AgAsPtS2 (No. 36), electrons
functional: r²SCAN + SOC
remark: The undoped crystal's own electrons and holes change the coefficient by 10 μV/K or more up to 10¹⁸ per cm³ at 300 K, up to 10¹⁹ at 600 K and up to 10²⁰ at 900 K, and the second set's often at heavier doping and lower temperature too. Those values hang on the gap, and on giving electrons and holes the same relaxation time. r2SCAN usually makes a gap too narrow. HSE06 gives these bands a gap of 0.69 eV
largest ratio of power factor to scattering time at 300 K with a thermopower of at least 100 μV/K in magnitude: 11 ×10¹⁰ W/(m K² s)

In2TeS5 (P1), electrons
functional: r²SCAN + SOC
highest power factor normalised by the relaxation time at 300 K: 10 ×10¹⁰ W/(m K² s)
highest power factor normalised by the relaxation time at 600 K: 21 ×10¹⁰ W/(m K² s)
highest power factor normalised by the relaxation time at 900 K: 28 ×10¹⁰ W/(m K² s)